tetragonal ZnAl<sub>2</sub>SnAs<sub>4</sub> (space group I-42m) by HSE → computed smallest direct band-gap energy E<sub>g</sub>,dir 1.62 eV, bandgap calculated with spin–orbit coupling (SOC) 1.51 eV, ρ 4.63 g/cm^3, signed distance to the hull of all other phases (positive above) 5 meV per atom
monoclinic BaMg<sub>2</sub>GaAlN<sub>4</sub> (space group P2/m) by DD-r2SCANH with spin-orbit coupling → computed VBM–CBM gap 3.7 eV
monoclinic La<sub>2</sub>TiVO<sub>6</sub> (space group P2<sub>1</sub>/c), neutral O vacancy (Vac<sub>O</sub>) by r²SCAN → change in total supercell magnetisation on introducing a vacancy 0.21 μB
monoclinic YTh<sub>2</sub>C<sub>6</sub> (space group C2/c) by GGA-PBEsol → ρ 7.88 g/cm^3, signed distance to the hull of all other phases (positive above) 46 meV per atom, density of states at the Fermi level 0.31 per eV per atom
monoclinic InAlSe<sub>3</sub> (space group Cc) by HSE → computed VBM–CBM gap 2.2 eV
Mn2Ru3Sn (space group P-3m1) by r²SCAN → enthalpy of formation -0.2 eV atom⁻¹
rhombohedral Mn<sub>13</sub>V<sub>2</sub>O<sub>30</sub> (space group R-3) by r2SCAN+U+rVV10 (remark: the magnetic order is undecided) → magnetization M 0.9 Bohr magnetons per atom
orthorhombic TaW<sub>3</sub>Ir<sub>4</sub>Pt<sub>4</sub> (space group Amm2) by r²SCAN → magnetization M 0.0 Bohr magnetons per atom